{"compound": "4H-carborundum", "system": "pair made of titanium at the silicon position and sulfur at the carbon position (Ti_Si–S_C), 4H polytype, charge 0, spin 1, on the quasi-cubic site of C and the quasi-cubic site of Si, about C3v symmetry, nucleus: Si with 4 C at 1.83 to 1.94 Å, 2.71 Å from the atom with the most spin, mean of 3 alike", "method": "PBEsol on HSE06 geometries", "remark": "the isotropic part lacks core polarization", "²⁹Si a_iso [MHz]": -13.8, "A_dip(²⁹Si) (A∥ = A_iso + 2A_dip) [MHz]": -0.25}